First-principles data

At the transition-state theory on r2SCAN+rVV10 level, tris(acetylacetonato)iridium adsorbed on a full inhibitor layer of (dimethylamino)trimethylsilane (bound by SiMe3(NMe2) + H* → SiC3H9* + C2H7N; 2.8 per nm²), less one molecule per cell, on amorphous SiO2 with 4.1×10¹⁴ OH/cm² (1.45 nm² cell) (remark: not checked against measurements; one patch of a glass that a learned potential made; the slab has a lower form; with estimated vibrations) shows a Arrhenius activation energy of molecular desorption (250 °C) of 0.69 eV, a log10 of the prefactor of molecular desorption in s⁻¹ (250 °C) of 18.9, a log10 of the rate constant of molecular desorption in s⁻¹ (150 °C) of 10.7 and a log10 of the rate constant of molecular desorption in s⁻¹ (250 °C) of 12.3.